First-principles data

Calculations on Pr<sub>3</sub>Rh<sub>2</sub>Sn<sub>2</sub> (100) (space group Pbcm, orthorhombic) with r2SCAN yield a work function φ of 3.20 eV.